Computed values

r2SCAN+U run on Cu2Mn3O8 [C2/m, monoclinic] finished: C44 = 64.8 GPa, C55 = 82.7 GPa, C66 = 70.7 GPa, C15 = 5.0 GPa, C25 = -10.2 GPa, C35 = -42.4 GPa
DFT-r2SCAN run on Zr3Fe2In3 [P-62m, hexagonal] finished: Zr atomic magnetic moment μ(Zr) = -0.40 Bohr magnetons, Fe atomic magnetic moment μ(Fe) = 2.27 Bohr magnetons